Computed values

| Crystal | Symmetry | System | Method | Result |
|---|---|---|---|---|
| NaBiO3 | R3c | - | r2SCANh | formation energy per atom -1.2 eV/atom |
| Fe5AlB4 | Pmmm | - | r2SCAN meta-GGA | elastic shear modulus 150 GPa; elastic modulus 365 GPa |
| Ca2OsO6 | P42/mnm | - | r2SCAN meta-GGA | formation energy per atom -2.1 eV/atom |
| TiMoTc2 | Fm-3m | - | r2SCAN meta-GGA | net magnetization 0.0 μB/atom |
| Ba4MnRh4Cu | P2/m | (001) facet | r2SCAN meta-GGA | γ_surf 0.2 J/m^2 |
| TlAsTeO6 | P-31c | - | r2SCAN meta-GGA | elastic shear modulus 31 GPa; elastic modulus 80 GPa |
| Cd4Te2SeS | Pc | - | HSE06 hybrid DFT | calculated minimum direct band gap 1.70 eV; calculated band gap with SOC 1.49 eV |
| CuTaO3 | Pnma | (010) surface | r2SCAN meta-GGA | γ_surf 0.8 J/m^2 |
| Co20TaSe42 | P-3 | - | r2SCAN+rVV10 | density 6.81 g/cm3; signed distance to the hull of all other phases (positive above) 59 meV atom⁻¹; cohesive energy E_c 3.85 eV/atom; electronic density of states at the Fermi level N(E_F) 0.46 per eV per atom |
| SrPtO3 | Pnma | (001) facet | r2SCAN meta-GGA | γ_surf 1.4 J/m^2 |
| RbCaAu2As2 | P-6m2 | - | r2SCAN meta-GGA | density 7.08 g/cm3; signed distance to the hull of all other phases (positive above) 29 meV atom⁻¹; cohesive energy E_c 3.30 eV/atom; electronic density of states at the Fermi level N(E_F) 0.36 per eV per atom |
| Sc3Ge10SbTe16 | P-1 | - | r2SCAN+rVV10 | mean atomic volume 28 Å³ per atom |